1. indium phosphide (InP), vacancy-Sn pair (V(In)–Sn(In)), charge -2, atom: Sn with 4 P at 2.49 to 2.55 Å, part of the defect: HSE06 ΔSCF on r2SCAN geometries (remark: such values missed their lab check, which had only other elements; one k-point can split like atoms by about 0.3 eV) Sn 3d core-level binding energy shift relative to substitutional Sn on the In site in charge state +1 -0.90 eV
2. m-hafnium oxide, Sn-La pair (Sn(Hf)–La(Hf)), charge -1, atom: Sn with 6 O at 1.97 to 2.14 Å, part of the defect: HSE06 ΔSCF on r2SCAN geometries (remark: such values missed their lab check, which had only other elements) Sn 3d core-level binding energy shift relative to substitutional Sn on the Hf site in charge state 0 -0.31 eV
3. CuAu-type InGaAs2, vacancy-Sn pair (V(Ga)–Sn(In)), In and Ga in alternate (001) planes (the real alloy is mostly random), charge -2, atom: Sn with 4 As at 2.59 to 2.65 Å, part of the defect: HSE06 ΔSCF on r2SCAN geometries (remark: such values missed their lab check, which had only other elements; one k-point can split like atoms by about 0.3 eV) Sn 3d core-level binding energy shift relative to substitutional Sn on the In site in charge state +1 -0.77 eV
4. tetragonal tin monoxide, vacancy-F pair (V(Sn)–F(O)), charge -1, atom: Sn with 3 O at 2.09 to 2.26 Å and 1 F at 2.34 Å, 2.3 Å from the defect: r2SCAN ΔSCF (remark: such values missed their lab check, which had only other elements) Sn 3d XPS chemical shift relative to the defect-free host -0.15 eV, initial-state Sn 3d binding-energy shift with respect to the pristine crystal -0.18 eV, final-state contribution to the Sn 3d core-level shift relative to the perfect crystal 0.03 eV